Task: estimate the r2SCAN meta-GGA result for IrZn2 in I4/mmm.
Answer: colour CIELAB (L*) 76, colour CIELAB (a*) 3, colour CIELAB (b*) 2 and colour CIELAB (C*) 4

Q: What does r2SCAN meta-GGA give for Hf3Ni2Cu4 in P-62m?
A: The colour CIELAB (L*) is 75, the colour CIELAB (a*) is 2, the colour CIELAB (b*) is -3 and the colour CIELAB (C*) is 4.

Task: estimate the r2SCAN meta-GGA result for Sr2LaNi4Ga2 in C2/m, No. 12.
Answer: colour CIELAB (L*) 78, colour CIELAB (a*) 1, colour CIELAB (b*) 1 and colour CIELAB (C*) 2

Q: What does r2SCAN meta-GGA give for BaCu2Sb2 in I4/mmm?
A: The colour CIELAB (L*) is 74, the colour CIELAB (a*) is 0.00, the colour CIELAB (b*) is 1 and the colour CIELAB (C*) is 1.

Q: What does r2SCAN meta-GGA give for MgInGa6 in Pmm2, No. 25?
A: The colour CIELAB (L*) is 92, the colour CIELAB (a*) is 0.00, the colour CIELAB (b*) is 0.00 and the colour CIELAB (C*) is 1.

Task: estimate the r2SCAN meta-GGA result for LiPdAu2O4 in C2/m.
Answer: colour CIELAB (L*) 65, colour CIELAB (a*) -5, colour CIELAB (b*) 1 and colour CIELAB (C*) 6

Task: estimate the r2SCAN meta-GGA result for LaPtInGa2 in P4/nmm, No. 129.
Answer: colour CIELAB (L*) 81, colour CIELAB (a*) 1, colour CIELAB (b*) 4 and colour CIELAB (C*) 4

Q: What does r2SCAN+rVV10 give for germanium phosphide (GeP) in P-3m1, No. 164?
A: The colour CIELAB (L*) is 77, the colour CIELAB (a*) is 2, the colour CIELAB (b*) is 0.00 and the colour CIELAB (C*) is 2.

Q: What does r2SCAN meta-GGA give for Ba2Pd4Sb3P in P-4m2, No. 115?
A: The colour CIELAB (L*) is 72, the colour CIELAB (a*) is 7, the colour CIELAB (b*) is 27 and the colour CIELAB (C*) is 28.

Task: estimate the r2SCAN meta-GGA result for SrMgAu2Zn in I-4m2, No. 119.
Answer: colour CIELAB (L*) 85, colour CIELAB (a*) 1, colour CIELAB (b*) -2 and colour CIELAB (C*) 2

Task: estimate the r2SCAN meta-GGA result for Au2AsP2 in C2/m.
Answer: colour CIELAB (L*) 74, colour CIELAB (a*) -1, colour CIELAB (b*) 1 and colour CIELAB (C*) 2

Q: What does r2SCAN meta-GGA give for L21 ScAu2In?
A: The colour CIELAB (L*) is 82, the colour CIELAB (a*) is 1, the colour CIELAB (b*) is 12 and the colour CIELAB (C*) is 12.

Task: estimate the r2SCAN meta-GGA result for BaAg6Sn6 in Immm, No. 71.
Answer: colour CIELAB (L*) 86, colour CIELAB (a*) -1, colour CIELAB (b*) 1 and colour CIELAB (C*) 1

Task: estimate the r2SCAN meta-GGA result for ScTiCu4ZnAl in P4/mmm, No. 123.
Answer: colour CIELAB (L*) 71, colour CIELAB (a*) 4, colour CIELAB (b*) 3 and colour CIELAB (C*) 6

Task: estimate the r2SCAN meta-GGA result for Rh5Ir4Zn in P4/mmm, No. 123.
Answer: colour CIELAB (L*) 90, colour CIELAB (a*) -1, colour CIELAB (b*) 1 and colour CIELAB (C*) 1

Q: What does r2SCAN meta-GGA give for Ir3ZnIn2 in P4/mmm?
A: The colour CIELAB (L*) is 76, the colour CIELAB (a*) is 1, the colour CIELAB (b*) is 4 and the colour CIELAB (C*) is 4.